DFT results

- amorphous In-Ga-Zn-O (In:Ga:Zn = 1:1:2), O atom (bonded to 1 In and 2 Zn; 1.67 Å from the defect) at interstitial H (charge -1; as a hydroxyl; nearest metals Zn at 2.4 Å, Zn at 2.5 Å, Zn at 2.6 Å, Zn at 2.7 Å and In at 2.8 Å): HSE06 on r2SCAN geometries (remark: such values missed their lab check; a learned potential made the glass; it may ionize in a larger cell; metals trap two of the electrons, and in HSE06 such forms are almost never as stable as charge +1) ¹⁷O quadrupole coupling constant (C_Q) 3.34 MHz
- amorphous In-Ga-Zn oxide (In:Ga:Zn = 5:1:6), O atom (bonded to 3 In and 1 Zn; 3.71 Å from the defect) at interstitial H (charge -1; as a hydroxyl; nearest metals Zn at 2.4 Å, In at 2.4 Å, Zn at 2.4 Å, In at 2.5 Å and Zn at 2.9 Å): LAK on r2SCAN geometries (remark: such values missed their lab check; a learned potential made the glass; the structure isn't a minimum in HSE06; it may ionize in a larger cell; metals trap two of the electrons, and in HSE06 such forms are almost never as stable as charge +1; the sign means little, as η is near 1) ¹⁷O quadrupole coupling constant (C_Q) 1.93 MHz
- [Sn(C6H4O2)2(H2O)2] in aqueous solution, distorted octahedral, singlet, ligand bound by 4 phenolic O; ligand, in any protonation state: catecholate: B3LYP-D4/C-PCM with no outer waters highest harmonic vibrational frequency 3782 cm^-1
- amorphous ternary oxide containing indium and zinc in a mole ratio of 1 to 1, O atom (bonded to 4 In; 3.75 Å from the defect) at an O vacancy (charge 0; the missing O was bonded to 2 In and 2 Zn; nearest metals Zn at 1.7 Å, In at 1.8 Å, In at 2.1 Å, Zn at 2.3 Å and Zn at 3.0 Å): DFT-r2SCAN (remark: such values missed their lab check; a learned potential made the glass) ¹⁷O quadrupole coupling constant (C_Q) 2.01 MHz, quadrupolar asymmetry parameter η_Q 0.59
- scission of the Si-N bond of Si(OH)3-NHSi(OH)3 (a Si3N4 model cluster) by H2F3⁻ in aqueous solution, associative pathway, 3 additional explicit waters, etchant concentration 1 mol/L: B3LYP-D4/C-PCM (remark: this method missed its lab check; ωB97M-V's Si-N barriers are far below those from measured etch rates) Gibbs free energy rise ΔG (25 °C, between the two barrier-defining points of ωB97M-V) 40.1 kJ mol⁻¹
- titanium disilicide (Fddd, #70), niobium atoms randomly occupying titanium lattice sites, 9% of Ti sites, equivalent to 2.9 per 100 total lattice sites: r2SCAN on PBEsol geometries electronic density of states at the Fermi energy, N(E_F) 0.32 states/(eV atom)
- amorphous ternary oxide containing gallium and zinc in a mole ratio of 1 to 2, Zn atom (bonded to 4 O; 3.74 Å from the defect) at interstitial H (charge -1; as H on metal; nearest metals Zn at 1.7 Å, Zn at 1.8 Å, Zn at 1.9 Å, Zn at 2.6 Å and Zn at 3.3 Å): LAK on r2SCAN geometries (remark: such values missed their lab check; a learned potential made the glass; usually not the lowest form at this charge; the sign means little, as η is near 1) zinc-67 quadrupolar coupling C_Q -17.7 MHz
- diamond-cubic Ge (Fd-3m), Sb on Ge's site next to a vacancy of Ge, at the measured lattice, charge -3, atom: Sb with 6 Ge at 2.66 to 3.28 Å, part of the defect: DFT-r2SCAN ground-state partial charge on antimony from Bader analysis 0.16 e
- amorphous In-Ga-Zn-O (In:Ga:Zn = 1:1:4), 11 non-hydroxyl O atoms (those within 4 Å of the defect) at interstitial H (charge +1; as a hydroxyl; nearest metals Zn at 2.4 Å, Zn at 2.4 Å, Zn at 2.5 Å, Zn at 2.7 Å and In at 2.7 Å): DFT-r2SCAN (remark: not checked against measurements; a learned potential made the glass; without the cell's charged background, about 0.2 eV higher per unit of positive charge) mean initial-state ΔE_B(O 1s) relative to the same atoms with no defect 0.14 eV
- amorphous In-Ga-Zn oxide (In:Ga:Zn = 2:1:2), O atom (bonded to 1 In, 1 Ga and 2 Zn; 3.72 Å from the defect) at interstitial H (charge +1; as a hydroxyl; nearest metals Zn at 2.3 Å, Ga at 2.5 Å, Zn at 2.5 Å, In at 2.7 Å and Ga at 2.9 Å): DFT-r2SCAN (remark: not checked against measurements; a learned potential made the glass; without the cell's charged background, about 0.2 eV higher per unit of positive charge; with the core hole its sign may differ) initial-state O 1s core-level shift (CLS) from the mean O binding energy in the defect-free film 0.42 eV, initial-state chemical shift of the O 1s XPS binding energy from the same atom's defect-free value -0.03 eV
- α-cristobalite SiO2(101) slab bearing 4.9 single silanols (≡Si-OH) per square nanometer of surface, band of the bend of OH bonded to Ru (one mode per cell) at the reacting site after the step O-Ru(C5H5)* + H2O + H2O → O-Ru(OH)* + CpH + H2O (earlier: RuCp2 binds at O-H and loses Cp as CpH), cell covering 1.6 square nanometres: r2SCAN+rVV10 (remark: such values missed their lab check in r2SCAN+rVV10; the product may have lower forms) harmonic vibrational frequency 600 cm^-1, harmonic wavenumber with deuterium substituted for hydrogen 447 cm^-1
- transition state for gas-phase ligand exchange between InH(CH3)2 and SiH4 to give InH2(CH3) and SiH3CH3, on the singlet potential energy surface: ωB97X-D3(BJ) imaginary frequency ν‡ (absolute value) 464 cm^-1, internuclear distance R(In–Si) of the additional bond between the two reactant fragments 2.82 Å, order of the additional indium-silicon bond between the two reacting species from Mayer analysis 0.26, sum of Hirshfeld charges on the atoms of the first reactant 0.10 e